DFT results

- orthorhombic Ca2BiNbO6 in Amm2, with the lattice vectors of Sr2BiNbO6: PBEsol bulk modulus B 33 GPa
- HgZnS2 in P3m1: PBEsol bulk modulus B 66 GPa